Simulation summary

## parallel bilayer of H-MoTe2 midway between AbA BcB and AbA CaC stacking, anions in capital letters, lowest plane first, gate-doped equally from both sides, carrier distribution at 300 K, atoms not allowed to move
r²SCAN+rVV10 results
remark: not checked against measurements
electronic free-energy difference ΔF from the AbA BcB configuration at 3×10¹³ holes/cm²: 18.64 meV per unit cell
electronic free-energy difference ΔF from the AbA BcB configuration at 1×10¹³ holes/cm²: 18.55 meV per unit cell
electronic free-energy difference ΔF from the AbA BcB configuration at 0.3×10¹³ holes/cm²: 18.45 meV per unit cell
electronic free energy relative to AbA BcB stacking with no carriers: 18.39 meV per unit cell
ΔFel relative to AbA BcB stacking (ne = 0.3×10¹³ cm⁻²): 18.41 meV per unit cell
ΔFel relative to AbA BcB stacking (ne = 1×10¹³ cm⁻²): 18.41 meV per unit cell

## parallel-stacked bilayer WS2 at the midpoint of the sliding path from AbA BcB to AbA CaC, anions in capital letters, lowest plane first, gate-doped equally from both sides, carrier distribution at 300 K, atoms not allowed to move
LDA results
remark: not checked against measurements
electronic free-energy difference ΔF from the AbA BcB configuration at 3×10¹³ holes/cm²: 19.26 meV per unit cell
electronic free-energy difference ΔF from the AbA BcB configuration at 1×10¹³ holes/cm²: 18.23 meV per unit cell
electronic free-energy difference ΔF from the AbA BcB configuration at 0.3×10¹³ holes/cm²: 17.78 meV per unit cell
electronic free energy relative to AbA BcB stacking with no carriers: 17.58 meV per unit cell
ΔFel relative to AbA BcB stacking (ne = 0.3×10¹³ cm⁻²): 17.59 meV per unit cell
ΔFel relative to AbA BcB stacking (ne = 1×10¹³ cm⁻²): 17.59 meV per unit cell

## 0°-aligned heterobilayer with a MoS2 bottom layer, a WS2 top layer and the stacking sequence AbA CaC, stacking written from the bottom layer up, anion sites capitalized, lattice mismatch fully accommodated by strain, field-effect doping with two symmetric gates, 300 K electronic temperature, no relaxation upon doping
LDA results
remark: not checked against measurements
electronic free-energy difference ΔF from the AbA BcB configuration at 3×10¹³ holes/cm²: -1.42 meV per unit cell
electronic free-energy difference ΔF from the AbA BcB configuration at 1×10¹³ holes/cm²: -1.50 meV per unit cell
electronic free-energy difference ΔF from the AbA BcB configuration at 0.3×10¹³ holes/cm²: -1.53 meV per unit cell
electronic free energy relative to AbA BcB stacking with no carriers: -1.54 meV per unit cell
ΔFel relative to AbA BcB stacking (ne = 0.3×10¹³ cm⁻²): -1.41 meV per unit cell
ΔFel relative to AbA BcB stacking (ne = 1×10¹³ cm⁻²): -1.14 meV per unit cell

## 0°-aligned heterobilayer with a WSe2 bottom layer, a MoSe2 top layer and the stacking sequence AbA CaC, stacking written from the bottom layer up, anion sites capitalized, lattice mismatch fully accommodated by strain, field-effect doping with two symmetric gates, 300 K electronic temperature, no relaxation upon doping
rev-vdW-DF2 with spin-orbit coupling results
remark: not checked against measurements
electronic free-energy difference ΔF from the AbA BcB configuration at 3×10¹³ holes/cm²: 0.39 meV per unit cell
electronic free-energy difference ΔF from the AbA BcB configuration at 1×10¹³ holes/cm²: 0.90 meV per unit cell
electronic free-energy difference ΔF from the AbA BcB configuration at 0.3×10¹³ holes/cm²: 1.24 meV per unit cell
electronic free energy relative to AbA BcB stacking with no carriers: 1.41 meV per unit cell
ΔFel relative to AbA BcB stacking (ne = 0.3×10¹³ cm⁻²): 1.35 meV per unit cell
ΔFel relative to AbA BcB stacking (ne = 1×10¹³ cm⁻²): 1.23 meV per unit cell